Simulation summary

[r²SCAN+D3(BJ)-ATM] Hf2ZrNbS8 (space group #156), chlorine at the sulfur position (ClS) (site 1 of 8), 1/32 substitution: substitutional energy = 0.00 eV
[r2SCAN meta-GGA] L12 TaRh3, ruthenium at the tantalum position (RuTa), 1/8 substitution: substitutional energy = 3.45 eV
[r²SCAN+rVV10] Ti3C2Si (space group #194), palladium at the silicon position (PdSi), 1/8 substitution: substitutional energy = 0.79 eV
[PET-OMat-S (machine-learned potential)] Ba2Mg4In3Ga (space group #21), gold at the indium position (AuIn) (4-fold site), 1/9 substitution: substitutional energy = -0.78 eV